Calculations on SnSrF$_6$ in No. 148 with r²SCAN yield a r2SCAN-calculated gap in the absence of spin-orbit effects of 6.17 eV. With r²SCAN, we obtain for CoMnNb in No. 74 a R(450 nm) of 59 %, a R(550 nm) of 61 %, a R(633 nm) of 60 % and a R(650 nm) of 60 %. Calculations on Au$_2$Pd$_5$La$_5$ in No. 12 with r²SCAN yield a cell volume per atom of 24.7 Å³/atom. With r²SCAN, we obtain for Hf$_4$C$_2$O in No. 12 an elastic tensor component C$_{11}$ of 330 GPa, an elastic tensor component C$_{12}$ of 112 GPa, an elastic tensor component C$_{13}$ of 125 GPa, an elastic tensor component C$_{22}$ of 417 GPa, an elastic tensor component C$_{23}$ of 73.6 GPa and an elastic tensor component C$_{33}$ of 374 GPa.